Compound; Symmetry; System; Method; Remark; WF [eV]
Au4In2Sb (11-20) surface; R-3m, No. 166; t_film = 9.0 Å; HSE; -; 4.16
NiTa2Se6; -; Br(Se) center (site 2 of 3) in a sheet, 1/18 substitution; HISS; doubtful; 5.13
ScHfAg4 (110) surface; P4/mmm, No. 123; t_film = 9.9 Å; DFT-LDA; -; 4.21
ZrNi2In5 (100) surface; I4/mmm, No. 139; t_film = 8.6 Å; r²SCAN; -; 4.33
Ag2CuSn; Pmmn; (100) surface, 9.2 Å film; r²SCAN; -; 4.54
RuRhCoAl (11-20) surface; P3m1, No. 156; t_film = 6.8 Å; HSE; -; 4.30
LaPdIn2; -; film, in (001) orientation,, ≈11-Å-thick layer; GGA-PBEsol; -; 3.90
MgLa2Y (100) surface; I-4m2, No. 119; t_film = 7.4 Å; GGA-PBEsol; -; 3.08
marcasite-type CoSe2 (010) surface; -; t_film = 8.6 Å; BEEF-vdW; -; 5.42
Mg6Ir2Rh; -; film, in (0001) orientation,, ~8 Å thick, indexed on the ordered crystal's axes, outermost Mg replaced by In; optB88-vdW; -; 3.90
La3Ni2Si3 (010) surface; Cmcm, No. 63; t_film = 10.9 Å; N12; -; 2.70
Nb2V2CN3 (11-20) surface; P3m1, No. 156; t_film = 5.8 Å; r2SCAN+D3(BJ); -; 3.83
Fe3Co (100) surface; P4/nmm, No. 129; t_film = 7.0 Å; HSE; -; 3.56
Y2PdSe (11-20) surface; R-3m, No. 166; t_film = 7.9 Å; GGA-PBEsol; -; 3.30
BiInSb2Te6; -; As substituting for Te (next to 1 In and 2 Sb) in a sheet, 1 in 12; GGA-PBEsol; doubtful; 5.04
Sr2Ni2As2N (010) surface; C2/m, No. 12; t_film = 4.0 Å; HSEsol; -; 2.70
VNiSi (010) surface; Pnma, No. 62; t_film = 5.3 Å; GGA-PBEsol; doubtful; 4.69
LaCoNiAs2; -; film, in (100) orientation,, around 8 angstroms thick, outermost lanthanum swapped out for neodymium; GGA-PBEsol; -; 4.08
MoRu2Ni (100) surface; Imm2, No. 44; t_film = 8.1 Å; HISS+SOC; -; 4.40
RhAs2 (001) surface; P2_1/c, No. 14; t_film = 8.4 Å; HSE; -; 4.99
HfAuIn (001) surface; Cmcm, No. 63; t_film = 8.4 Å; mBEEF; -; 3.97
ordered W0.5Mo0.5 (100) surface; P4/nmm, No. 129; t_film = 11.1 Å; r²SCAN; -; 4.65
La6In2N; -; film, in (111) orientation,, ~12 Å thick, indexed on the ordered crystal's axes; HSE; -; 3.04
La5AuSn2 (010) surface; Pbam, No. 55; t_film = 12.8 Å; GGA-PBEsol; -; 2.53
Ce2Ru2Al; -; (010) film, about 10 Å thick, with Lu for the outermost Ce; GGA-PBEsol; doubtful: the cells may differ in a second way, such as a distortion that only some of them made, so their differences needn't come from the stated change; 3.14
NiAu4Zn3 (110) surface; P4/mmm, No. 123; t_film = 8.8 Å; r²SCAN; -; 4.86
La5CoAu2 (010) surface; Pbam, No. 55; t_film = 12.4 Å; r2SCAN+rVV10; -; 2.73
Sc3NiAl3Si2 (10-10) surface; P-62m, No. 189; t_film = 17.0 Å; GGA-PBEsol; -; 3.46
YSi2; -; film, in (10-11) orientation,, ≈8-Å-thick layer; r²SCAN; -; 4.09
YCu4P2 (001) surface; P4_2/mnm, No. 136; t_film = 3.7 Å; HISS; -; 3.26
Zr6VGa2; -; film, in (10-10) orientation,, ~13 Å thick, indexed on the ordered crystal's axes, outermost Ga replaced by Sn; r²SCAN; -; 3.82
Ti3V (110) surface; Cmcm, No. 63; t_film = 10.8 Å; SCAN+rVV10; -; 3.46